DFT results

## AlGa4In3P8 (Pm), neutral P vacancy (VP) (site 2 of 8), 32 atoms per supercell
TPSS results
remark: doubtful: the moment doesn't fit the electron count, so bands are partly filled on this k-mesh
total magnetic moment per cell: 0.629 μB
maximum site-projected spin moment: 0.077 μB

## Ir2ScBa3O9 (P-3m1)
vdW-DF-C09 results
N(E) within ~0.4 eV of E_F: 0.571 states/eV per atom
DOS spin polarization near E_F: -6.45 %
maximum site-projected spin moment: 0.349 μB

## Al6Zn3La2 (P31m), La-site Hf (HfLa), 1 out of 6
rev-vdW-DF2 results
remark: doubtful: it includes the strain energy of another functional's geometry
substitution energy: 1.84 eV

## Hg2Cd3S2Te3 (11-20) (R3m), 6.6 Å thick
vdW-DF2 results
ionization energy: 5.35 eV